Computed values

Crystal	Symmetry	System	Theory	Result	measured
VSbO3	R-3	-	HSE06	calculated Eg 2.6 eV	-
La2CrO6	C2/c	-	r2SCAN+U	bulk modulus K 109 GPa	-
MnTiGeO5	P-1	(01-2) surface	r2SCAN+U	surface energy σ 0.9 J/m²	-
KFeS2	C2/m	(10-1) surface	r2SCAN	surface energy σ 0.2 J/m²	-
Zr8Tc(0001) surface	R-3	-	r2SCAN	surface energy σ 1.7 J/m²	-
Cs2BiSb	P21	-	r2SCAN+rVV10	density 5.18 g/cc; energy relative to competing phases 3 meV per atom; cohesive energy Ec 2.30 eV atom⁻¹	-
MnTi2O5	Cc	-	r2SCAN+U	shear modulus 71 GPa; E-modulus 188 GPa	-
ordered CaSn0.5Si0.5O2Br	P-1	-	r2SCAN+rVV10	density 3.75 g/cc; energy relative to competing phases 25 meV per atom; cohesive energy Ec 5.33 eV atom⁻¹	-
Ge4S5	C2/m	-	r2SCAN+rVV10	average volume per atom 20 A^3/atom	-
Hf4InSnC2	P-6m2	-	r2SCAN	bulk modulus K 144 GPa	-
Ca3LaIr	P4/mmm	-	r2SCAN	average volume per atom 37 A^3/atom	-
ZnSb2(1 1 -1) surface	C2/c	-	r2SCAN	E_vac − E_VBM 4.4 eV	-
TiTe3	P21/m	-	r2SCAN+rVV10	E_f -0.6 eV atom⁻¹	-
Si(CN2)2	Pn-3m	-	rev-vdW-DF2	density 1.21 g/cc; energy relative to competing phases 265 meV per atom	-
GaMo4Se4S4	F-43m	-	r2SCAN, with HSE06's ε∞	maximum zone-center phonon frequency with LO-TO splitting 455 cm⁻¹; largest principal refractive index 3.14	-
WO2	R3m	-	r2SCAN+rVV10	E_f -2.1 eV atom⁻¹	WO2 (P21/c): formation enthalpy -137 kcal/mol
LaHfN2	Fd-3m	-	r2SCAN	average volume per atom 14 A^3/atom	-
InGeSe3	R-3	-	HSE06+D3	position of the strongest Raman peak (HSE06) 164 cm⁻¹; HSE06-calculated scattering efficiency S of the strongest Raman band above 50 cm⁻¹ 6582.8 10⁻⁹ per cm and steradian; HSE06 Raman efficiency summed over all non-longitudinal modes above 50 cm⁻¹ 11670.0 10⁻⁹ per cm and steradian; HSE06 area fraction of the strongest peak in the Raman spectrum 56 %; highest Γ-point phonon frequency without LO–TO splitting (HSE06) 332 cm⁻¹	-
Hf4Ru7As6	Amm2	-	r2SCAN	bulk modulus K 190 GPa	-
LiTiO2	I41/amd	-	r2SCAN, from the optical spectrum	ħω_p (Drude) 2.71 eV	-
Nb11VO12	I4/mmm	-	r2SCAN+U	largest atom-resolved magnetic moment 1.64 μB; net magnetization 0.07 T; absolute value of the spin polarization at EF 10 %; energetic preference for ferromagnetism over the lowest-lying alternative ordering 23 meV per magnetic atom	-
ordered CdTe0.875Se0.125(1 0 0) surface	F-43m	-	r2SCAN+rVV10	surface energy σ 0.5 J/m²	-
Tl2ZnSiTe4	I-42m	temperature: 900, bands: hse06, carriers: holes, doping: 19	strained cells' stresses (r2SCAN)	longitudinal elastic modulus (AMSET input) 43 GPa	-
GeO2	Pbcn	-	an optimally tuned hybrid (PBE-based, with a spin-orbit correction)	calculated difference between the minimum direct gap and the fundamental gap with the optimally tuned hybrid functional 0.00 eV	-